Computed values

Wulff-shaped particle of α-PbO2-type (Pbcn) TiO2, bare, from bulk and surface energies alone by one-shot HSE06 on r2SCAN+rVV10 orbitals and geometries (remark: the same calculation in r2SCAN+rVV10 missed its lab check; probably wrong, as the bulk phases come out in the wrong order) => equivalent sphere diameter above which it is more stable than the rutile (P42/mnm) phase (at that phase's density) 67 nm